DFT results

Formula & Space group & Method & Remark & Result \\
\hline
InMoO$_6$Sr$_2$ & I4/mmm, no. 139 & r²SCAN+U & - & Néel point 14 K; T$_{MF}$ 36 K; T$_{CW}$ -38 K; magnon bandwidth 19 meV; spin-wave velocity v$_{sw}$ (maximum) 12 km s⁻¹ \\
Ag$_2$F$_8$Rh & C2/m, no. 12 & r2SCAN meta-GGA & - & Néel point 51 K; T$_{MF}$ 111 K; T$_{CW}$ 43 K; magnon bandwidth 100 meV; spin-wave velocity v$_{sw}$ (maximum) 14 km s⁻¹; smallest spin wave velocity 4.0 km s⁻¹ \\
CrHf$_2$Na$_2$S$_6$ & C2/m, no. 12 & r2SCAN meta-GGA & - & Néel point 16 K; T$_{MF}$ 26 K; T$_{CW}$ -13 K; magnon bandwidth 4.2 meV; spin-wave velocity v$_{sw}$ (maximum) 2.1 km s⁻¹; smallest spin wave velocity 0.52 km s⁻¹ \\
CaMnOSe & Cmc2$_1$, no. 36 & r2SCAN meta-GGA & - & Néel point 197 K; T$_{MF}$ 576 K; T$_{CW}$ -626 K; magnon bandwidth 59 meV; spin-wave velocity v$_{sw}$ (maximum) 23 km s⁻¹ \\
Co$_4$(C$_2$O$_4$)(PO$_4$)$_2$·2H$_2$O & P2$_1$/c, no. 14 & r²SCAN+U+rVV10 & - & Néel point 13 K; T$_{MF}$ 27 K; T$_{CW}$ -32 K \\
SbTi$_2$Zr & Cmcm, no. 63 & r2SCAN meta-GGA & With all its spins parallel, the crystal lies 28 meV per spin above this order in r2SCAN, which is far less than in the model. So its spins don't follow the model, and none of these values can be relied on & Néel point 179 K; T$_{MF}$ 447 K; T$_{CW}$ -259 K \\
CoK$_4$Mo$_4$O$_{15}$ & P-1, no. 2 & r²SCAN+U & - & Néel point 0.89 K; T$_{MF}$ 2.8 K; T$_{CW}$ -2.8 K; magnon bandwidth 0.48 meV; spin-wave velocity v$_{sw}$ (maximum) 0.34 km s⁻¹ \\
Ga$_4$LaMn$_3$O$_{12}$ & Im-3, no. 204 & r²SCAN+U & - & Néel point 22 K; T$_{MF}$ 46 K; T$_{CW}$ -73 K; magnon bandwidth 6.2 meV; spin-wave velocity v$_{sw}$ (maximum) 1.7 km s⁻¹ \\
RbGdSiS4 & Pnma & r²SCAN+rVV10 & - & Néel point 0.31 K; T$_{MF}$ 2.0 K; T$_{CW}$ -1.7 K; magnon bandwidth 0.17 meV; spin-wave velocity v$_{sw}$ (maximum) 0.042 km s⁻¹ \\
Ba2CuZnO4 & P4/mmm & r2SCAN meta-GGA & - & Néel point 189 K; T$_{MF}$ 400 K; T$_{CW}$ -326 K; magnon bandwidth 539 meV; spin-wave velocity v$_{sw}$ (maximum) 160 km s⁻¹; smallest spin wave velocity 7.7 km s⁻¹ \\
MnInAlS4 & I-4 & r2SCAN meta-GGA & - & Néel point 6.1 K; T$_{MF}$ 13 K; T$_{CW}$ -27 K \\
Tl3Mn2CrF9 & C2/m & r²SCAN+U & - & Néel point 49 K; T$_{MF}$ 80 K; T$_{CW}$ -33 K; magnon bandwidth 15 meV; spin-wave velocity v$_{sw}$ (maximum) 2.9 km s⁻¹; smallest spin wave velocity 0.95 km s⁻¹ \\
BaIrV2O8 & P-3 & r2SCAN meta-GGA & - & Néel point 13 K; T$_{MF}$ 20 K; T$_{CW}$ 18 K; magnon bandwidth 15 meV; spin-wave velocity v$_{sw}$ (maximum) 1.4 km s⁻¹; smallest spin wave velocity 0.63 km s⁻¹ \\
Br$_4$Cl$_4$Ga$_2$Mn & C2/m, no. 12 & r²SCAN+U+rVV10 & - & Néel point 1.7 K; T$_{MF}$ 2.4 K; T$_{CW}$ -2.4 K; magnon bandwidth 0.24 meV; spin-wave velocity v$_{sw}$ (maximum) 0.18 km s⁻¹; smallest spin wave velocity 0.11 km s⁻¹ \\
CrPSe2S2 & C2/m & r²SCAN+rVV10 & - & Néel point 45 K; T$_{MF}$ 118 K; T$_{CW}$ 118 K; magnon bandwidth 44 meV \\
Li3Fe(BO3)2 & P-1 & r²SCAN+U & - & Néel point 7.0 K; T$_{MF}$ 16 K; T$_{CW}$ -19 K; magnon bandwidth 1.8 meV; spin-wave velocity v$_{sw}$ (maximum) 0.97 km s⁻¹; smallest spin wave velocity 0.26 km s⁻¹ \\